Task: estimate the DFT (PBEsol) result for rocksalt potassium bromide [Fm3̄m].
Answer: electron band mass 0.37 mₑ
In experiments on it, the electron mass is 0.7 m_e (polaron mass, cyclotron resonance).

Q: What does DFT (PBEsol) give for Ge1 Pt1 Zr1 [F4̄3m]?
A: The electron band mass is 1.10 mₑ.

Q: What does MS2 give for antifluorite Rb2S [Fm-3m] (-1.6% biaxial strain in the (001) plane)?
A: The electron band mass is 0.37 mₑ.

Task: estimate the r2SCAN meta-GGA result for K₂PtBr₄ (potassium tetrabromoplatinate(II)) [P4/mmm] (under biaxial strain of +2% in the (001) plane, other dimensions fixed).
Answer: electron band mass 0.78 mₑ